Calculations on the reaction HfCl4 → HfCl3* + Cl* at a full inhibitor layer of butylphosphonic acid (bound by BuPO3H2 → PC4H10O3* + ½ H2; 5.9 per nm²) on clean Mo(110) surface (in-plane cell area 1.54 nm², pressure of the gas 10 Pa) with transition-state theory on r2SCAN+rVV10 (remark: not checked against measurements; a higher saddle may lie on the way; a product has no bond to the surface, and might desorb; an inhibitor lifts off the surface, over an unknown barrier; from a constrained structure, not a true saddle; includes a rearrangement of the surface; the inhibitors move aside, over an unknown barrier; the top may be a constrained point on the way into the layer; with estimated vibrations) yield a log10 of the reverse rate constant in s⁻¹ (250 °C) of 1.0.
With transition-state theory on optB88-vdW//r2SCAN+rVV10, we obtain for the reaction MoCp2H2 → MoH(C5H5)2* + H* (MoCp2H2 = bis(cyclopentadienyl)dihydridomolybdenum) on clean W(110) surface (in-plane cell area 1.13 nm², pressure of the gas 10 Pa) (remark: r2SCAN+rVV10 missed its lab check on sticking probabilities) a log10 of the reverse rate constant in s⁻¹ (250 °C) of 8.7 and a log10 of the reaction probability per collision (250 °C) of 0.0.